Computed values

Within r2SCAN meta-GGA, hexagonal NiSn (P6/mmm, hexagonal) is found to have a formation energy of -0.17 eV/atom. In experiments on NiSn (phase not stated), the formation enthalpy is -62.7 kJ/mol (298 K).
Within r2SCAN+rVV10, tetragonal Nd5GaTe4 (I4/m, tetragonal) is found to have a formation energy of -1.55 eV/atom.
Within r2SCAN+rVV10, rhombohedral AcGaN (R-3m, rhombohedral) is found to have a formation energy of -1.09 eV/atom.
Within HSE06 hybrid DFT, rhombohedral MgFe2PdO6 (R3, rhombohedral) is found to have a formation energy of -1.50 eV/atom.
Within r2SCAN meta-GGA, tetragonal Pt2Ge3 (P-4c2, tetragonal) is found to have a formation energy of -0.07 eV/atom.
Within HSE06 hybrid DFT, CuPt-ordered GaAs0.5P0.5 (R3m, rhombohedral) is found to have a formation energy of -0.47 eV/atom.
half-Heusler MgPdSb was studied in r2SCAN meta-GGA, where its formation energy equals -0.66 eV/atom.
Within r2SCAN meta-GGA, trigonal LiYCu2Ge2 (P-3m1, trigonal) is found to have a formation energy of -0.52 eV/atom.
tetragonal Nb3Si2 (P4/mbm, tetragonal) was studied in r2SCAN meta-GGA, where its formation energy equals -0.70 eV/atom.
α-V3S was studied in r2SCAN meta-GGA, where its formation energy equals -0.62 eV/atom.
monoclinic CaY2Se2S2 (P2/m, monoclinic) was studied in r2SCAN+rVV10, where its formation energy equals -2.31 eV/atom.
Within r2SCAN+U, monoclinic barium trimolybdate (P21/c, monoclinic) is found to have a formation energy of -2.22 eV/atom.
Zr3SiC (Cmcm) was studied in r2SCAN meta-GGA, where its formation energy equals -0.88 eV/atom.
orthorhombic cobalt dititanate (Cmcm, orthorhombic) was studied in r2SCAN+U, where its formation energy equals -2.81 eV/atom.
hexagonal Ba2CrNbO6 (P63/mmc, hexagonal) was studied in r2SCAN+U, where its formation energy equals -3.10 eV/atom.
monoclinic ZnMnSi2O6 (C2/c, monoclinic) was studied in r2SCAN+U, where its formation energy equals -2.63 eV/atom.